First-principles data

r2SCAN+U+rVV10 shifted to the HSE06 gap run on triclinic MnH10As4O16 (space group #2) finished: energy at which direct absorption first reaches 1 per micrometre = 4.98 eV, calculated optical absorption onset relative to E_g = 1.14 eV, energy at which direct absorption first reaches 10 per micrometre = 6.84 eV, α at 589 nm (direct transitions only) = 0.00 per μm, ideal solar cell efficiency for a 0.5 μm thick absorber with direct absorption only = 0.0 %
r2SCAN+U run on trigonal K3V2MoO8 (space group #164) finished: in-plane (ab) electron effective mass = 2.2 m_e, electron effective mass along c = 24 m_e
r2SCAN run on DyPd2Si (space group Pnma) finished: density of electronic states at ε_F = 0.34 per eV per atom
r2SCAN run on triclinic Ba4Ti11O26 (space group #1) finished: electron DOS mass m_de = 11 m_e, N_c at 300 K = 9.4e+20 cm⁻³, energy distance from the lowest conduction band to the next = 0.04 eV, effective hole mass = 10 m_e, density of states effective mass of holes = 9.6 m_e, effective density of states in the valence band at 300 K = 7.4e+20 cm⁻³
r2SCAN run on cubic FeRuIrSi (space group #216) finished: average Fe Bader charge = 0.80 e, average Ru Bader charge = -0.46 e, average Ir Bader charge = -1.17 e, average Si Bader charge = 0.83 e
r2SCAN+U run on trigonal PbInCrF6 (space group #163) finished: volume = 16 Å³ per atom
r2SCAN run on Nb2V3Rh (space group P63/mmc) finished: real dielectric function ε_1(633 nm) = 1.8, imaginary permittivity ε″ at 633 nm = 33
r2SCAN run on orthorhombic LaPtZn2 (space group #63) finished: density of electronic states at ε_F = 0.43 per eV per atom